Simulation summary

ωB97X-D3(BJ) run on gaseous Ta(SiCl2CH3)(CH3)2Cl2 finished: dipole moment = 2.13 D
rev-vdW-DF2 run on gaseous C12H37B2N5Si2 (SMILES CN(C)B(N[Si](C)(C)C)N(B(N(C)C)N(C)C)[Si](C)(C)C), from the crystal with space group P21/c, 4 formula units per primitive cell finished: dipole moment = 0.83 D, lowest harmonic wavenumber = 24 cm-1, mean B-N bond length = 1.453 Å, mean Si-N bond length = 1.757 Å, mean Si-C bond length = 1.885 Å
ωB97X-D3(BJ) run on gaseous Hf(N(CH3)2)3I finished: dipole moment = 3.60 D
rev-vdW-DF2 run on gaseous Fe(C10H12O)(CO)3 (C10H12O has SMILES CC(=O)C=CC1=CCCC=C1), from the crystalline phase in P21/c with Z_prim = 4 finished: dipole moment = 4.81 D, lowest harmonic wavenumber = 33 cm-1, mean Fe-C bond length = 1.963 Å
scalar-relativistic r2SCAN run on two-atom system of uncharged La and Pb in free space, positive sign corresponds to δ+ on Pb, lowest electronic state obtained finished: dipole moment (1.5 Å apart) = -6.44 D, dipole moment (1.6 Å apart) = -6.15 D, dipole moment (1.8 Å apart) = -3.76 D, dipole moment (2 Å apart) = -2.13 D, dipole moment (2.2 Å apart) = -3.17 D, dipole moment (2.4 Å apart) = -4.58 D
ωB97X-D3(BJ) run on gaseous MoH2(NH2NH)(EtCp) finished: dipole moment = 3.66 D
ωB97X-D3(BJ) run on gaseous RhH(SiCl3)(EtCp) finished: dipole moment = 3.74 D
rev-vdW-DF2 run on gaseous Ti(C8H14NO2)2(OtBu)2 (C8H14NO2 has SMILES CC1(C)COC(C(C)(C)[O-])=N1), from the crystal with space group P21/c, 4 formula units per primitive cell, hypothetical packing copied from the Zr analogue, an ordered model of a disordered crystal finished: dipole moment = 4.10 D, mean Ti-O bond length = 1.890 Å, mean Ti-N bond length = 2.335 Å
rev-vdW-DF2 run on gaseous Os(C9H12)(C6H10)(CO) (C9H12 has SMILES C1=CC2CC=CC(C1)C2, C6H10 has SMILES C=C(C)C(=C)C), from the solid, SG P1̄, 2 formula units in the primitive cell, packing transferred from the Ru analogue (hypothetical) finished: dipole moment = 3.07 D, lowest harmonic wavenumber = 60 cm-1, mean Os-C bond length = 2.190 Å
ωB97X-D3(BJ) run on gaseous NbCp(CO)4 finished: dipole moment = 3.51 D